Calculated properties

With r2SCAN meta-GGA, we obtain for monoclinic Co₁₃In₅Sc₃₆ (C2/m, No. 12) a bulk modulus of 74 GPa. Calculations on tetragonal Fe₄Ge (I4/m, No. 87) with r2SCAN meta-GGA yield a bulk modulus of 154 GPa. Calculations on monoclinic Cu₈NaO₂₄Sr₁₅ (C2, No. 5) with r²SCAN+U yield a bulk modulus of 104 GPa. With DFT (PBEsol), we obtain for cubic TaZn₃ (Pm3̄m, No. 221) a bulk modulus of 149 GPa.